## GaVO<sub>4</sub> (space group C2/m, monoclinic)
r²SCAN results
⟨γ⟩_Wulff: 0.40 J/m^2
dominant facet family's share of the equilibrium crystal shape (ECS) area: 66 %
equilibrium crystal shape (ECS) flatness: 3.65
elongation ratio of the Wulff shape: 1.02
sphericity Ψ of the equilibrium particle shape: 0.67
formation energy E<sub>f</sub> of 5 nm NPs: -2.239 eV per atom

## SnB<sub>3</sub>O<sub>6</sub> (space group Pa-3, cubic)
PBEsol results
remark: with most of the surface rearranged
⟨γ⟩_Wulff: 0.25 J/m^2
dominant facet family's share of the equilibrium crystal shape (ECS) area: 100 %
equilibrium crystal shape (ECS) flatness: 1
elongation ratio of the Wulff shape: 1
sphericity Ψ of the equilibrium particle shape: 0.85
formation energy E<sub>f</sub> of 5 nm NPs: -2.101 eV per atom

## TiMoTe<sub>4</sub> (space group C2/m, monoclinic)
r²SCAN+D4 results
⟨γ⟩_Wulff: 0.27 J/m^2
dominant facet family's share of the equilibrium crystal shape (ECS) area: 56 %
equilibrium crystal shape (ECS) flatness: 3
elongation ratio of the Wulff shape: 1.09
sphericity Ψ of the equilibrium particle shape: 0.73
formation energy E<sub>f</sub> of 5 nm NPs: -0.444 eV per atom

## CsRbZn8Sb2Te6O32 (space group P-1)
r²SCAN results
⟨γ⟩_Wulff: 0.48 J/m^2
dominant facet family's share of the equilibrium crystal shape (ECS) area: 39 %
equilibrium crystal shape (ECS) flatness: 1.37
elongation ratio of the Wulff shape: 2.47
sphericity Ψ of the equilibrium particle shape: 0.78
formation energy E<sub>f</sub> of 5 nm NPs: -1.311 eV per atom

## Ti<sub>4</sub>Nb<sub>2</sub>SnB<sub>10</sub>S<sub>2</sub> (space group P-6m2, hexagonal)
r²SCAN results
⟨γ⟩_Wulff: 0.60 J/m^2
elongation ratio of the Wulff shape: 1

## CsLaTe<sub>2</sub> (space group R-3m, rhombohedral)
r²SCAN+rVV10 results
⟨γ⟩_Wulff: 0.37 J/m^2
equilibrium crystal shape (ECS) flatness: 1.03
elongation ratio of the Wulff shape: 1
sphericity Ψ of the equilibrium particle shape: 0.85
formation energy E<sub>f</sub> of 5 nm NPs: -1.621 eV per atom

## Na<sub>4</sub>BC<sub>11</sub>(BH<sub>4</sub>)<sub>2</sub> (space group C2, monoclinic)
r²SCAN+rVV10 results
⟨γ⟩_Wulff: 0.89 J/m^2
dominant facet family's share of the equilibrium crystal shape (ECS) area: 61 %
equilibrium crystal shape (ECS) flatness: 3.83
elongation ratio of the Wulff shape: 1.04
sphericity Ψ of the equilibrium particle shape: 0.69
formation energy E<sub>f</sub> of 5 nm NPs: -0.115 eV per atom

## InSi<sub>18</sub>As<sub>6</sub> (space group P-31m, trigonal)
r²SCAN results
⟨γ⟩_Wulff: 0.24 J/m^2
dominant facet family's share of the equilibrium crystal shape (ECS) area: 80 %
equilibrium crystal shape (ECS) flatness: 7.5
elongation ratio of the Wulff shape: 1
sphericity Ψ of the equilibrium particle shape: 0.50
formation energy E<sub>f</sub> of 5 nm NPs: 0.078 eV per atom

## CsZr6O6N3 (space group P-31m)
r²SCAN results
⟨γ⟩_Wulff: 0.48 J/m^2
dominant facet family's share of the equilibrium crystal shape (ECS) area: 64 %
equilibrium crystal shape (ECS) flatness: 3.96
elongation ratio of the Wulff shape: 1
sphericity Ψ of the equilibrium particle shape: 0.66
formation energy E<sub>f</sub> of 5 nm NPs: -2.627 eV per atom

## Hg<sub>2</sub>Ti<sub>4</sub>N<sub>3</sub> (space group P-3m1, trigonal)
r²SCAN results
⟨γ⟩_Wulff: 0.97 J/m^2
dominant facet family's share of the equilibrium crystal shape (ECS) area: 65 %
equilibrium crystal shape (ECS) flatness: 1.62
elongation ratio of the Wulff shape: 1
sphericity Ψ of the equilibrium particle shape: 0.82
formation energy E<sub>f</sub> of 5 nm NPs: -1.228 eV per atom

## Zr<sub>2</sub>CN (space group I4<sub>1</sub>/amd, tetragonal)
r²SCAN results
⟨γ⟩_Wulff: 1.66 J/m^2
equilibrium crystal shape (ECS) flatness: 1
elongation ratio of the Wulff shape: 1.01
sphericity Ψ of the equilibrium particle shape: 0.81
formation energy E<sub>f</sub> of 5 nm NPs: -1.342 eV per atom

## CsFe6Co14Ga10 (space group P-4m2)
r²SCAN results
⟨γ⟩_Wulff: 0.54 J/m^2
dominant facet family's share of the equilibrium crystal shape (ECS) area: 79 %
equilibrium crystal shape (ECS) flatness: 6.78
elongation ratio of the Wulff shape: 1
sphericity Ψ of the equilibrium particle shape: 0.53
formation energy E<sub>f</sub> of 5 nm NPs: -0.087 eV per atom

## NaThMg<sub>2</sub>P<sub>2</sub>N (space group P4/nmm, tetragonal)
r²SCAN+rVV10 results
⟨γ⟩_Wulff: 0.71 J/m^2
dominant facet family's share of the equilibrium crystal shape (ECS) area: 59 %
equilibrium crystal shape (ECS) flatness: 2.58
elongation ratio of the Wulff shape: 1
sphericity Ψ of the equilibrium particle shape: 0.78
formation energy E<sub>f</sub> of 5 nm NPs: -1.045 eV per atom

## UReB<sub>4</sub> (space group Cmmm, orthorhombic)
r²SCAN results
⟨γ⟩_Wulff: 2.60 J/m^2
dominant facet family's share of the equilibrium crystal shape (ECS) area: 45 %
equilibrium crystal shape (ECS) flatness: 1.06
elongation ratio of the Wulff shape: 1.03
sphericity Ψ of the equilibrium particle shape: 0.94
formation energy E<sub>f</sub> of 5 nm NPs: -0.364 eV per atom

## Zn<sub>7</sub>In<sub>5</sub>N<sub>8</sub> (space group P3m1, trigonal)
r²SCAN results
⟨γ⟩_Wulff: 0.65 J/m^2
dominant facet family's share of the equilibrium crystal shape (ECS) area: 62 %
equilibrium crystal shape (ECS) flatness: 3.04
elongation ratio of the Wulff shape: 1

## CsSc<sub>3</sub>S<sub>5</sub> (space group C2/m, monoclinic)
r²SCAN+rVV10 results
⟨γ⟩_Wulff: 0.60 J/m^2
dominant facet family's share of the equilibrium crystal shape (ECS) area: 32 %
equilibrium crystal shape (ECS) flatness: 1.14
elongation ratio of the Wulff shape: 1.01
sphericity Ψ of the equilibrium particle shape: 0.90
formation energy E<sub>f</sub> of 5 nm NPs: -2.047 eV per atom

## KGaSiSe<sub>4</sub> (space group I222, orthorhombic)
r²SCAN+rVV10 results
⟨γ⟩_Wulff: 0.28 J/m^2
dominant facet family's share of the equilibrium crystal shape (ECS) area: 34 %
equilibrium crystal shape (ECS) flatness: 1.09
elongation ratio of the Wulff shape: 2.78
sphericity Ψ of the equilibrium particle shape: 0.78
formation energy E<sub>f</sub> of 5 nm NPs: -0.817 eV per atom

## ordered Mg<sub>0.25</sub>Hg<sub>0.5</sub>Zn<sub>0.25</sub>Te (space group I-42m, tetragonal), face: (0 0 1)
r²SCAN+rVV10 results
⟨γ⟩_Wulff: 0.33 J/m^2
dominant facet family's share of the equilibrium crystal shape (ECS) area: 44 %
equilibrium crystal shape (ECS) flatness: 1.32
elongation ratio of the Wulff shape: 1
sphericity Ψ of the equilibrium particle shape: 0.90
formation energy E<sub>f</sub> of 5 nm NPs: -0.370 eV per atom

## Rh<sub>2</sub>InH<sub>2</sub> (space group I4/mmm, tetragonal), face: (0 0 1)
r²SCAN+rVV10 results
⟨γ⟩_Wulff: 1.37 J/m^2
equilibrium crystal shape (ECS) flatness: 1.11
elongation ratio of the Wulff shape: 1
sphericity Ψ of the equilibrium particle shape: 0.91
formation energy E<sub>f</sub> of 5 nm NPs: -0.106 eV per atom
relative area of the {001} form in the equilibrium morphology: 0.0 %

## ZrAs<sub>2</sub> (space group P4/nmm, tetragonal)
r²SCAN results
⟨γ⟩_Wulff: 0.92 J/m^2
dominant facet family's share of the equilibrium crystal shape (ECS) area: 44 %
equilibrium crystal shape (ECS) flatness: 1.11
elongation ratio of the Wulff shape: 1
sphericity Ψ of the equilibrium particle shape: 0.93
formation energy E<sub>f</sub> of 5 nm NPs: -0.792 eV per atom

## CsGdRu<sub>4</sub>Si<sub>4</sub> (space group P4/mmm, tetragonal)
r²SCAN results
⟨γ⟩_Wulff: 0.72 J/m^2
dominant facet family's share of the equilibrium crystal shape (ECS) area: 70 %
equilibrium crystal shape (ECS) flatness: 4.43
elongation ratio of the Wulff shape: 1
sphericity Ψ of the equilibrium particle shape: 0.65
formation energy E<sub>f</sub> of 5 nm NPs: -0.431 eV per atom

## Ba<sub>3</sub>BeO<sub>3</sub>(O<sub>2</sub>) (space group P2<sub>1</sub>/m, monoclinic)
r²SCAN results
⟨γ⟩_Wulff: 0.49 J/m^2
dominant facet family's share of the equilibrium crystal shape (ECS) area: 34 %
equilibrium crystal shape (ECS) flatness: 1.47
formation energy E<sub>f</sub> of 5 nm NPs: -2.473 eV per atom

## Ge17Te2 (space group R-3m)
r²SCAN+rVV10 results
⟨γ⟩_Wulff: 0.36 J/m^2
dominant facet family's share of the equilibrium crystal shape (ECS) area: 77 %
equilibrium crystal shape (ECS) flatness: 6.04
elongation ratio of the Wulff shape: 1
sphericity Ψ of the equilibrium particle shape: 0.56
formation energy E<sub>f</sub> of 5 nm NPs: 0.142 eV per atom

## Cu<sub>3</sub>Si (space group Pmmn, orthorhombic)
r²SCAN results
⟨γ⟩_Wulff: 1.32 J/m^2
equilibrium crystal shape (ECS) flatness: 1.03
elongation ratio of the Wulff shape: 1.08
sphericity Ψ of the equilibrium particle shape: 0.94
formation energy E<sub>f</sub> of 5 nm NPs: 0.058 eV per atom